crystal; symmetry; system; theory; remark; result
Mn2ZnC; R-3m; (11-20) surface, 8.4 Å film; HISS; -; net magnetic moment μ 1.58 μ_B/atom
Au2 Ga1 La1 Si1; P4/nmm; (100) slab, 10.8 Å thick; DFT-PBEsol; -; WF 4.11 eV
Al1 C2 Cs1 O6; R-3; neutral argon interstitial defect, 40-atom supercell; hybrid DFT (HSE06); -; "calculated largest energy gap near the Fermi level 6.501 eV; calculated E_gap (HOMO-LUMO) 6.501 eV"
Pb6 S5 Sn2 Te3; Cm; -; DFT (r2SCAN); -; reciprocal of the direction-averaged inverse hole effective mass 0.179 m_0
Ag1 Al6 Ga4 Li6 Pd1; P-62m; -; DFT-PBEsol; -; E_form -0.32 eV atom⁻¹
TaRuRhGe; I-4m2; -; DFT-PBEsol; -; wavenumber of the lowest-lying optical phonon at the Brillouin zone centre (negative if imaginary) 108.8 1/cm
As3 Cu1 Te4 Y8; R-3m; selenium-on-tellurium substitution (site 1 of 2), site fraction 1/8; DFT (r2SCAN); -; substitution energy E_sub -0.60 eV
Pt3 S8 V1; P-3m1; bismuth-on-platinum substitution (site 1 of 2), site fraction 1/9; rVV10; -; "electronic density of states near the Fermi level (within about 0.4 eV) 0.352 states/eV per atom; near-EF spin polarization 58.65 %; maximum local spin moment 1.268 μ_B"
LuMoO4Cl; P-1; (001) surface, 13.0 Å film; DFT (r2SCAN); -; surface formation energy 0.42 J/m^2
Ir5 Sc4 Y1; P4/mmm; -; hybrid DFT (HSE06); doubtful: it includes the strain energy of another functional's geometry; E_form -1.15 eV atom⁻¹
LiNbO3-type magnesium metastannate; -; -; MACE-MPA-0 (machine-learned potential); -; V/N 11.5 A^3/atom
Ni2 Ti3; P4/mmm; (110) slab, 4.2 Å thick; DFT-PBEsol; -; electronic density of states near the Fermi level (within about 0.2 eV) 1.224 states/eV per atom
BaO (barium oxide); P42/mnm; lanthanum-on-barium substitution, site fraction 1/16; DFT-PBEsol; doubtful; "net magnetic moment of the simulation cell (spin only) 0.250 μ_B; maximum local spin moment 0.005 μ_B"
Ca2 In3 Rh1; P63/mmc; (10-10) slab, 5.1 Å thick; DFT-PBEsol; -; surface formation energy 0.83 J/m^2
Ir1 Mg1 Ni1 Sc1; F-43m; -; DFT (r2SCAN); -; E_form -0.59 eV atom⁻¹
rock salt indium arsenide; -; tungsten-on-indium substitution, site fraction 1/16; hybrid DFT (HSE06); -; electronic density of states near the Fermi level (within about 0.4 eV) 0.354 states/eV per atom
Al2 In6 P5 Sb3; Pm; gallium-on-indium substitution (site 5 of 6), site fraction 1/12; DFT-PBEsol; -; substitution energy E_sub 0.00 eV
Ag2 Au8 Cr1; P-1; -; PET-OMat-S (machine-learned potential); not the ground state; V/N 17.6 A^3/atom
ordered InAs0.625Sb0.375; Pm; titanium-on-indium substitution (site 8 of 8), site fraction 1/16; DFT (LDA); doubtful: the moment doesn't fit the electron count, so bands are partly filled on this k-mesh; "net magnetic moment of the simulation cell (spin only) 0.778 μ_B; maximum local spin moment 0.814 μ_B"
Ge1 Si1 Ti1 Zr1; Pm; -; DFT (r2SCAN); -; "unit-cell parameter a 5.238 Å; lattice constant b 3.708 Å; c 7.415 Å"
NpAs2; P4/nmm; neutral Np vacancy, 24-atom cell; HISS; doubtful; net magnetic moment of the simulation cell (spin only) 20.08 μ_B
KAt (potassium astatide); Fm-3m; (001) slab, 14.4 Å thick; hybrid DFT (HSE06); -; conduction band minimum below the vacuum level 2.06 eV
Al4 Ir2 Rh1 Ti1; R-3m; gallium-on-aluminum substitution (8-fold site), site fraction 1/16; HISS; "not the ground state; doubtful: the cells may be in different spin or electronic states, so their differences needn't come from the stated change"; "electronic density of states near the Fermi level (within about 0.4 eV) 0.154 states/eV per atom; near-EF spin polarization 19.24 %; net magnetic moment of the simulation cell (spin only) 6.714 μ_B; maximum local spin moment 1.405 μ_B"
Co1 Mn2 Zn1; F-43m; (110) slab, 8.0 Å thick; hybrid DFT (HSE06); doubtful; WF 4.07 eV